First-principles data

Mn on Ga's site next to interstitial N in wurtzite GaN (P63mc) (charge 0, spin 5/2, about C1 symmetry, nucleus: Ga with 4 N at 1.91 to 1.98 Å, 3.36 Å from the atom with the most spin) was studied in PBEsol on HSE06 geometries (remark: a state with opposed spins is lower; not HSE06's ground state), where its CQ(⁶⁹Ga) equals 38.6 MHz and its site spin magnetisation (Voronoi-cell integration) equals 0.037 electrons.